Computed values

* orthorhombic Ti$_{5}$Si$_{4}$ (#62), (021) surface: r2SCAN meta-GGA WF 4.1 eV
* monoclinic Y$_{5}$Mo$_{2}$O$_{12}$ (#12), (11$\bar{1}$) surface: r2SCAN meta-GGA E$_{surf}$ 1.3 J/m²
* tetragonal BaTi$_{2}$As$_{2}$O (#123): r2SCAN meta-GGA bulk modulus 80 GPa
* orthorhombic LaNi$_{3}$B (#74), (010) surface, NSP calculation: r2SCAN+rVV10 WF 4.2 eV
* trigonal Sr$_{17}$Cu$_{18}$CdP$_{18}$ (#164): HSE06 hybrid DFT formation energy per atom -0.9 eV/atom
* rhombohedral Ra$_{3}$Y(BO$_{3}$)$_{3}$ (#148): r2SCAN meta-GGA calculated band gap E$_{g}$ 4.8 eV
* tetragonal Cu$_{8}$Ag (#139): r2SCAN meta-GGA shear elastic modulus 53 GPa, E 142 GPa
* BaSrCaIn6O12 (P-6): r2SCAN meta-GGA bulk modulus 147 GPa
* triclinic ordered BaGa$_{0.0625}$Al$_{1.9375}$O$_{4}$ (#1): r2SCAN meta-GGA magnetization M 0.0 μ_B/atom
* LiSrAl3N4 (P-1), neutral Al vacancy: r2SCAN meta-GGA change in total cell magnetization due to one vacancy 3 μB
* HfNi2Si3 (I4/mmm): r2SCAN meta-GGA bulk modulus 178 GPa
* LiZn7Ni8O16 (R-3m): r2SCAN+U ρ$_{calc}$ 6.63 g/cm3, formation energy ΔE$_{cp}$ relative to the most competing phases 59 meV/atom, DOS(E$_{F}$) 0.29 per eV per atom